{"formula": "corundum (Al2O3)", "case": "Ga–Y complex (Ga_Al–Y_Al), in its lowest form at each charge", "xc": "r²SCAN", "remark": "not checked against measurements", "defect relaxation volume in charge state -2 at EF = E_VBM [Å^3]": 30.0, "relaxation volume of the defect with charge -2, electron chemical potential at the CBM [Å^3]": 14.1, "dE_f/dε_∥ ((001) biaxial strain, tension positive, charge state -2, EF = E_VBM) [meV/%]": -1019, "strain coefficient of the formation energy for uniaxial stress along [100], tension positive, charge state q = -2, EF = VBM [meV/%]": -359}
{"formula": "α-quartz SiO2", "sg": "P3_221", "case": "As–vacancy complex (As_Si–Vac_Si), in its lowest form at each charge", "xc": "r²SCAN", "remark": "depends on the cell's size; not checked against measurements", "relaxation volume in charge state 0 [Å^3]": -3.8}
{"formula": "beta-Si3N4", "case": "Ge–P complex (Ge_Si–P_Si), in its lowest form at each charge", "xc": "DD-r2SCAN", "remark": "not checked against measurements", "defect relaxation volume in charge state +1 at EF = E_VBM [Å^3]": 0.8, "relaxation volume of the defect with charge +1, electron chemical potential at the CBM [Å^3]": 3.1, "dE_f/dε_∥ ((001) biaxial strain, tension positive, charge state +1, EF = E_VBM) [meV/%]": -41, "lowest slope of formation energy vs. tensile strain among defect orientations, uniaxial stress along [100], charge +1, Fermi level at the valence band maximum [meV/%]": -24, "max ∂E_form/∂ε for [100] uniaxial stress, tension positive, maximum taken over orientations, charge state q = +1, εF = VBM [meV/%]": -2}
{"formula": "zinc-blende GaSb", "sg": "F-43m", "case": "Ga on Sb's site, in its lowest form at each charge", "xc": "HSE", "remark": "not checked against measurements", "defect relaxation volume in charge state -2 at EF = E_VBM [Å^3]": -7.2, "relaxation volume of the defect with charge -2, electron chemical potential at the CBM [Å^3]": -56.2, "dE_f/dε_∥ ((001) biaxial strain, tension positive, charge state -2, EF = E_VBM) [meV/%]": 28, "strain coefficient of the formation energy for uniaxial stress along [110], tension positive, charge state q = -2, EF = VBM [meV/%]": 13}
{"formula": "β-Ga2O3", "case": "Ge–Mg complex (Ge_Ga–Mg_Ga), in its lowest form at each charge", "xc": "DD-r2SCAN", "remark": "not checked against measurements", "relaxation volume in charge state 0 [Å^3]": 1.7, "slope of the defect formation energy versus biaxial strain in the (001) plane (tensile positive) for charge state 0 [meV/%]": -37, "dE_f/dε (uniaxial stress ∥ [100], tensile ε > 0, q = 0) [meV/%]": -18}
{"formula": "argutite (GeO2)", "case": "Ga–Si complex (Ga_Ge–Si_Ge), in its lowest form at each charge", "xc": "DD-r2SCAN", "remark": "not checked against measurements", "defect relaxation volume in charge state +1 at EF = E_VBM [Å^3]": 1.1, "relaxation volume of the defect with charge +1, electron chemical potential at the CBM [Å^3]": 9.5}
{"formula": "tetragonal Ta4N5", "sg": "I4/m", "case": "interstitial B (B_i), most stable site, B next to 3 N", "xc": "r²SCAN", "remark": "rough, from a coarse k-mesh", "relaxation volume ΔV_rel [Å^3]": 5.2}
{"formula": "ordered Hf0.5Zr0.5O2", "sg": "Pc", "case": "La–W complex (La_Zr–W_Hf), an ordered alloy, in its lowest form at each charge", "xc": "HSE", "remark": "not checked against measurements", "defect relaxation volume in charge state -1 at EF = E_VBM [Å^3]": 11.3, "relaxation volume of the defect with charge -1, electron chemical potential at the CBM [Å^3]": 9.5}